{"compound": "Ir4Cd3Si", "space_group": "I4/mmm", "method": "PBEsol", "density of states within about 0.2 eV of the Fermi level [states/eV per atom]": 0.366, "shear modulus (Hill average) [GPa]": 49.48, "Young's modulus (Hill average) [GPa]": 137.5, "elastic constant C11 [GPa]": 313.4, "elastic constant C12 [GPa]": 139.8, "elastic constant C13 [GPa]": 183.0}
{"compound": "Bi2CuU", "space_group": "P4/nmm", "method": "r2SCAN", "remark": "not the ground state", "density of states within about 0.2 eV of the Fermi level [states/eV per atom]": 1.052, "spin polarisation near the Fermi level [%]": 74.18, "largest spin moment on one atom [μB]": 2.577}
{"compound": "PtB", "space_group": "Cmcm", "system": "in the unit cell of NiB", "method": "HSE06", "density of states within about 0.2 eV of the Fermi level [states/eV per atom]": 0.137}
{"compound": "VSe", "space_group": "P63/mmc", "system": "+2.4% strain along the [1-100] axis, no transverse cell relaxation", "method": "TM", "remark": "not the ground state", "density of states within about 0.2 eV of the Fermi level [states/eV per atom]": 0.421, "mean Fermi velocity [10⁵ m/s]": 2.820, "spin polarisation near the Fermi level [%]": 14.95, "largest spin moment on one atom [μB]": 2.475}
{"compound": "InLi6Ba2", "space_group": "P-3m1", "method": "r2SCAN", "density of states within about 0.2 eV of the Fermi level [states/eV per atom]": 0.493}
{"compound": "PdPtCu2O4", "space_group": "P2/m", "method": "optB88-vdW", "density of states within about 0.2 eV of the Fermi level [states/eV per atom]": 0.735}
{"compound": "Ge3SSe5", "space_group": "P31m", "system": "in the unit cell of Pt3SSe5", "method": "vdW-DF2", "density of states within about 0.2 eV of the Fermi level [states/eV per atom]": 0.456}
{"compound": "CaPtAl2", "space_group": "Cmcm", "system": "on the lattice of BaPtAl2", "method": "PBEsol", "density of states within about 0.2 eV of the Fermi level [states/eV per atom]": 0.522}
{"compound": "SnZnPb2Te4", "space_group": "R3m", "method": "PBEsol", "density of states within about 0.2 eV of the Fermi level [states/eV per atom]": 0.134}
{"compound": "FeMnGe2", "space_group": "P4/mmm", "system": "-1.5% isotropic strain within the (100) plane", "method": "r2SCAN", "remark": "doubtful: this method may have relaxed the cell to another structure than the given one", "density of states within about 0.2 eV of the Fermi level [states/eV per atom]": 0.575, "mean Fermi velocity [10⁵ m/s]": 4.627, "spin polarisation near the Fermi level [%]": -25.59, "largest spin moment on one atom [μB]": 3.783, "mean in-plane stress, positive in tension [GPa]": 3.221}
{"compound": "InTa4C2As", "space_group": "P-6m2", "method": "HSE06", "density of states within about 0.2 eV of the Fermi level [states/eV per atom]": 0.321, "shear modulus (Hill average) [GPa]": 118.1, "Young's modulus (Hill average) [GPa]": 297.8, "elastic constant C11 [GPa]": 339.7, "elastic constant C12 [GPa]": 91.43, "elastic constant C13 [GPa]": 171.9}
{"compound": "TaSi2", "space_group": "C2/m", "method": "SOGGA", "density of states within about 0.2 eV of the Fermi level [states/eV per atom]": 0.503}
{"compound": "TiZr3As4", "space_group": "P3m1", "system": "under an applied pressure of 2.5 GPa", "method": "HSE06", "density of states within about 0.2 eV of the Fermi level [states/eV per atom]": 0.256}
{"compound": "SnSSe", "space_group": "R3m", "system": "in the unit cell of WSSe", "method": "optB86b-vdW", "density of states within about 0.2 eV of the Fermi level [states/eV per atom]": 0.458}
{"compound": "V2Ta5", "space_group": "I4/mmm", "method": "r2SCAN", "density of states within about 0.2 eV of the Fermi level [states/eV per atom]": 1.363}
{"compound": "NiAs-type NbS", "system": "uniaxial strain ε = -1.5% along [1-100]", "method": "LDA", "density of states within about 0.2 eV of the Fermi level [states/eV per atom]": 0.681, "mean Fermi velocity [10⁵ m/s]": 5.091}